Simulation summary

Formula  Symmetry  System  Functional  Remark  Result
cobalt monoboride (CoB)  Pnma  sheared by +3% between the [100] and [010] axes  r²SCAN  -  strain energy per atom 3.740 meV/atom; shear stress τ 5.300 GPa
V₂Sn  I4/mmm  (001) in-plane biaxial strain of +4.5%  PET-MAD-S 1.6 (machine-learned potential)  -  strain energy per atom 41.65 meV/atom; ⟨σ∥⟩ (tension positive) 8.585 GPa
Hf₄WN₄  I4/m  (100) in-plane biaxial strain of +3.6%  MACE-MPA-0 (machine-learned potential)  -  strain energy per atom 37.43 meV/atom; ⟨σ∥⟩ (tension positive) 12.71 GPa
In3AlP3As  P3m1  -2.25% biaxial strain in the (0001) plane  PET-MAD-S 1.6+D3(BJ) (machine-learned potential)  -  strain energy per atom 11.72 meV/atom; ⟨σ∥⟩ (tension positive) -3.483 GPa
B2 ruthenium aluminide  Pm3̄m  sheared by +4.5% between the [001] and [110] axes  PET-MAD-S 1.6 (machine-learned potential)  -  strain energy per atom 10.64 meV/atom; shear stress τ 5.701 GPa
BTe  Fmm2  sheared by +2.25% between the [010] and [100] axes  r²SCAN+rVV10  -  strain energy per atom 0.519 meV/atom; shear stress τ 0.339 GPa
ordered In₀.₈₇₅Ga₀.₁₂₅Sb  P4̄m2  -0.8% uniaxial deformation along [110]  r²SCAN  -  strain energy per atom 0.220 meV/atom; uniaxial tensile stress (negative in compression) -0.283 GPa
KNaZn₃O₄  Cm  (001) in-plane biaxial strain of +2.25%  r²SCAN  -  strain energy per atom 4.261 meV/atom; ⟨σ∥⟩ (tension positive) 2.294 GPa
CaPd₄O₈  R3̄m  (0001) in-plane biaxial strain of +3%  r²SCAN  doubtful  strain energy per atom 18.58 meV/atom
Ag₂ZnSnSTe₃  Cm  (001) in-plane biaxial strain of -1%  r²SCAN  -  strain energy per atom 0.924 meV/atom; ⟨σ∥⟩ (tension positive) -0.496 GPa
NbTa₃Co₇Cu  P3m1  sheared by +1.5% between the [11̄00] and [0001] axes  MACE-MPA-0 (machine-learned potential)  -  strain energy per atom 0.369 meV/atom; shear stress τ 0.615 GPa
Nb4Al  Fmmm  +1.5% uniaxial strain along [001]  PET-OMAD-S (machine-learned potential)  -  strain energy per atom 1.296 meV/atom; uniaxial tensile stress (negative in compression) 1.579 GPa
AuCu  Pm-3m  -2.4% biaxial strain in the (001) plane  AM05  doubtful: the k-mesh, or the interpolation on it, may be too coarse  strain energy per atom -1.944 meV/atom
lithium gallium nitride (Li₃GaN₂)  Ia3̄  (110) in-plane biaxial strain of -3%  PET-OMat-S (machine-learned potential)  -  strain energy per atom 13.43 meV/atom; ⟨σ∥⟩ (tension positive) -8.001 GPa
Y₇In₂Se₃  C2/m  (001) in-plane biaxial strain of +3%  r²SCAN  -  strain energy per atom 12.62 meV/atom; ⟨σ∥⟩ (tension positive) 2.376 GPa
Fe10CoPd  C2/m  +2% uniaxial strain along [010]  EAM (force field)  -  strain energy per atom 1.596 meV/atom; uniaxial tensile stress (negative in compression) 2.167 GPa
indium(III) oxide (In₂O₃)  Cmc2₁  (001) in-plane biaxial strain of +3%  r²SCAN  -  strain energy per atom 11.06 meV/atom; ⟨σ∥⟩ (tension positive) 3.018 GPa
CaH2  Fm-3m  -1% biaxial strain in the (001) plane  BLYP+D3  -  strain energy per atom 0.815 meV/atom; ⟨σ∥⟩ (tension positive) -1.007 GPa
SrMoO3  Imma  +1.5% uniaxial strain along [001], other dimensions held  r²SCAN  -  strain energy per atom 2.438 meV/atom; uniaxial tensile stress (negative in compression) 4.434 GPa
C16H24Cl2N2O4  P-1  +2% biaxial strain in the (001) plane  PET-OMAD-S+D3(BJ) (machine-learned potential)  -  strain energy per atom 0.321 meV/atom; ⟨σ∥⟩ (tension positive) 0.321 GPa
Sc₄BiS₃  I4/mmm  -2% uniaxial deformation along [110]  PET-OMAD-S (machine-learned potential)  -  strain energy per atom 2.365 meV/atom; uniaxial tensile stress (negative in compression) -1.922 GPa
36H-SiC  P3m1  +1% biaxial strain in the (0001) plane, other dimensions held  GGA-PBEsol  -  strain energy per atom 3.839 meV/atom; ⟨σ∥⟩ (tension positive) 5.824 GPa
In2Ga3P4Sb  R3m  -4.5% uniaxial strain along [11-20]  BEEF-vdW  -  strain energy per atom 14.77 meV/atom; uniaxial tensile stress (negative in compression) -4.373 GPa
alpha-Ga2O3  R-3c  +2.4% biaxial strain in the (10-10) plane, other dimensions held  GFN1-xTB (tight binding)  -  strain energy per atom 10.04 meV/atom; ⟨σ∥⟩ (tension positive) 5.839 GPa
Hf₄C₂AsSe  P6̄m2  (0001) in-plane biaxial strain of -2.25%  SevenNet-0 (machine-learned potential)  -  strain energy per atom 12.23 meV/atom; ⟨σ∥⟩ (tension positive) -5.515 GPa
Zr4NO  I41md  -3% uniaxial strain along [001], other dimensions held  MACE-MPA-0 (machine-learned potential)  -  strain energy per atom 13.13 meV/atom; uniaxial tensile stress (negative in compression) -8.752 GPa
BaCu₂SiSe₄  I222  uniaxial strain ∥ [100]: +1.6%, transverse dimensions constant  SevenNet-0 (machine-learned potential)  -  strain energy per atom 1.462 meV/atom; uniaxial tensile stress (negative in compression) 1.139 GPa
ordered Ba₀.₅Sr₀.₅ZnSn  P3̄m1  (0001) in-plane biaxial strain of -0.8%  MACE-MPA-0 (machine-learned potential)  -  strain energy per atom 0.861 meV/atom; ⟨σ∥⟩ (tension positive) -0.574 GPa
iron antimonate (FeSbO₄)  I4₁md  (001) in-plane biaxial strain of +2.4%  PET-OMat-S (machine-learned potential)  -  strain energy per atom 10.82 meV/atom; ⟨σ∥⟩ (tension positive) 6.039 GPa
NaBeAs  P6₃/mmc  (101̄0) in-plane biaxial strain of -1%  LDA  -  strain energy per atom 1.331 meV/atom; ⟨σ∥⟩ (tension positive) -1.234 GPa
TaWCo₆  Pmm2  (001) in-plane biaxial strain of -1%  EAM (force field)  -  strain energy per atom 2.074 meV/atom; ⟨σ∥⟩ (tension positive) -2.767 GPa
GeSc₂S₂Te₂  Imm2  +1.5% uniaxial deformation along [010]  r²SCAN  -  strain energy per atom 2.245 meV/atom; uniaxial tensile stress (negative in compression) 1.850 GPa